Simulation summary

[GGA-PBEsol] Sc3FeO6 [Cmc21] (remark: not the ground state; doubtful): electron effective mass = 8.10 m₀
[GLLB-SC] BaPtO3 [Cmcm] (remark: doubtful): electron effective mass = 2.45 m₀
[r2SCAN+D3(BJ)] CCl2F3I [Cmce], -1.2% uniaxial strain along [001] (remark: doubtful): electron effective mass = 3.69 m₀
[r²SCAN] K2Cd2STeSe [Cm], +1.5% biaxial strain in the (001) plane: electron effective mass = 0.23 m₀
[r2SCAN+D3(BJ)-ATM] C13H10N4O5 [C2], at 1.5 GPa (remark: doubtful): electron effective mass = 3.05 m₀
[r2SCAN+D3(BJ)] Br6C6 [P21/c], +1.5% biaxial strain in the (100) plane: electron effective mass = 0.62 m₀
[mBEEF] MgPb2Sn2Te5 [R-3m]: electron effective mass = 0.15 m₀
[HSE] anticotunnite Li2O, +1.5% biaxial strain in the (100) plane: electron effective mass = 0.76 m₀
[r²SCAN] Bi2Hf2PdRu [I-42d]: electron effective mass = 0.11 m₀
[GGA-PBEsol] Br3Hg [C2]: electron effective mass = 0.51 m₀
[GGA-PBEsol] MoO4Zn2 [C2/c], +2.4% uniaxial strain along [010], other dimensions held (remark: doubtful): electron effective mass = 0.49 m₀
[GGA-PBEsol] Ge5Pb3Se2Te6 [Cm] (remark: doubtful: the gap is so narrow that the bands may be inverted): electron effective mass = 0.19 m₀
[r²SCAN] Br2Cu2I2Zn [P1]: electron effective mass = 0.26 m₀
[LAK] Mg5HgS4Se2 [P3m1]: electron effective mass = 0.29 m₀
[GGA-PBEsol] Ag3Al2InSe6 [I-4], at 4 GPa: electron effective mass = 0.10 m₀
[rMS-RPBEl] Ag2HfRb2Se4 [C222]: electron effective mass = 0.36 m₀
[r²SCAN] Al3AsIn3P2Sb3 [P1]: electron effective mass = 0.11 m₀
[r²SCAN] NbO6VZn [Cm], -1% uniaxial strain along [100] (remark: doubtful): electron effective mass = 2.46 m₀
[r2SCAN+D3(BJ)] O1-NiO2 [P-3m1], -1.5% uniaxial strain along [0001]: electron effective mass = 0.82 m₀
[HSE] CoC4N2H4Br2 [Cmmm]: electron effective mass = 0.95 m₀
[optB88-vdW] GePb4S5 [I4]: electron effective mass = 0.28 m₀
[r²SCAN] GaInS3 [P61], at 3 GPa (remark: doubtful): electron effective mass = 0.25 m₀
[GLLB-SC] AlB2N3 [Cm]: electron effective mass = 1.08 m₀
[DFT-LDA] FI3 [Cmc21]: electron effective mass = 0.47 m₀
[GGA-PBEsol] CoH6NaSr [F-43m]: electron effective mass = 0.71 m₀
[HSE] scheelite GeO4Zr: electron effective mass = 0.98 m₀
[r²SCAN] CsNa2O4P [I-42m], on the lattice of CsNa2VO4: electron effective mass = 0.46 m₀
[mBJ] Ba3S4Sn [P4/mmm]: electron effective mass = 0.28 m₀
[r²SCAN] NbS2H [R3m]: electron effective mass = 0.72 m₀
[r²SCAN] AuF2Li [R-3m]: electron effective mass = 1.12 m₀
[GGA-PBEsol] Ba2BiO2PTe3 [Cm]: electron effective mass = 0.24 m₀
[HSE] zincblende BeS [F-43m], -2% biaxial strain in the (001) plane: electron effective mass = 0.35 m₀